First-principles data

r2SCAN gives Ca2Cu3Ga5 (P-4m2) an avg. Bader vol. (Ca) of 14.1 Å^3, an avg. Bader vol. (Cu) of 17.2 Å^3 and an avg. Bader vol. (Ga) of 20.3 Å^3. r2SCAN predicts that La3Pt2Ga4 (C2/m) has an avg. Bader vol. (La) of 21.7 Å^3, an avg. Bader vol. (Pt) of 27.8 Å^3 and an avg. Bader vol. (Ga) of 20.8 Å^3. r2SCAN predicts that Ta5W4Pt (P4/mmm, No. 123) has an avg. Bader vol. (Ta) of 14.4 Å^3, an avg. Bader vol. (W) of 18.8 Å^3 and an avg. Bader vol. (Pt) of 20.7 Å^3. r2SCAN predicts that Eu3ZnNb2O9 (P-3m1) has an avg. Bader vol. (Eu) of 17.7 Å^3, an avg. Bader vol. (Zn) of 7.9 Å^3, an avg. Bader vol. (Nb) of 8.7 Å^3 and an avg. Bader vol. (O) of 12.7 Å^3. r2SCAN gives Y3CuGa3Sn2 (P-62m) an avg. Bader vol. (Y) of 16.8 Å^3, an avg. Bader vol. (Cu) of 17.2 Å^3, an avg. Bader vol. (Ga) of 21.3 Å^3 and an avg. Bader vol. (Sn) of 32.6 Å^3. r²SCAN+rVV10 gives C13H14FNO2S2Si (P-1, No. 2) an avg. Bader vol. (N) of 16.2 Å^3, an avg. Bader vol. (H) of 6.8 Å^3, an avg. Bader vol. (Si) of 4.5 Å^3, an avg. Bader vol. (C) of 12.2 Å^3, an avg. Bader vol. (O) of 18.3 Å^3 and an avg. Bader vol. (S) of 15.6 Å^3. r2SCAN predicts that La2Ni4IrSn3 (P-4m2, No. 115) has an avg. Bader vol. (La) of 21.7 Å^3, an avg. Bader vol. (Ni) of 15.7 Å^3, an avg. Bader vol. (Ir) of 23.0 Å^3 and an avg. Bader vol. (Sn) of 21.8 Å^3. r2SCAN gives Nowotny phase Nb5Si3N an avg. Bader vol. (Nb) of 13.6 Å^3, an avg. Bader vol. (Si) of 17.6 Å^3 and an avg. Bader vol. (N) of 9.8 Å^3.